Within r²SCAN+rVV10, CH₃F adsorbed at the bare (110) facet of NiAl (adsorbed without dissociation, 1.08/nm²) is found to have a net atoms-in-molecules (Bader) charge on the adsorbate of -0.09 e and a Δφ upon adsorption of -0.86 eV.